rhombohedral MgSnCl₆ (magnesium tin chloride) (#148); PBEsol; static dielectric constant κ 9.2
monoclinic CdLi₂S₂Se₂Si (#9), (001) in-plane biaxial strain of -0.75%; CHGNet 0.3.0 (machine-learned potential); volume per atom 23.0 Å³/atom